GdHTe (P-6m2), U: 5, valence: 3; r2SCAN+U, with Gd³⁺ and U = 5 eV; uppermost filled 4f level position calculated with r2SCAN + Hubbard U -7.8 eV; lowest-lying empty 4f level position calculated with r2SCAN + Hubbard U 3.9 eV
Eu2TiO4 (I4/mmm), U: 5, valence: 2; r2SCAN+U, with Eu²⁺ and U = 5 eV; uppermost filled 4f level position calculated with r2SCAN + Hubbard U 2.1 eV; lowest-lying empty 4f level position calculated with r2SCAN + Hubbard U 12.7 eV